- InGaZnO4 in a low-density amorphous state at 5.24 g/cm³, O atom (neighbours Zn at 1.94 Å (which has 4 O), Zn at 1.96 Å (4 O), In at 2.00 Å (4 O); 3.72 Å from the defect) at an O vacancy (charge 0; the missing O was bonded to 1 In, 1 Ga and 1 Zn; nearest metals Zn at 1.7 Å, In at 1.7 Å, Ga at 2.8 Å, In at 3.1 Å and Ga at 3.3 Å): r2SCAN with a full core hole (remark: such values missed their lab check; a learned potential made the glass) shift in the O K-edge absorption threshold with respect to the same atom without the defect -0.59 eV, O K-edge XANES centroid shift (same atom, with defect minus without) 0.21 eV